Computed values

cristobalite-type BPO4; r²SCAN; Wulff shape elongation: 1.18; flatness of the equilibrium crystal shape: 1; fraction of the Wulff shape covered by the predominant {hkl} family: 59 %; Wulff-averaged surface energy: 0.87 J m⁻²; E_form (5 nm NP): -2.404 eV per atom; equilibrium crystal shape (ECS) sphericity Ψ: 0.90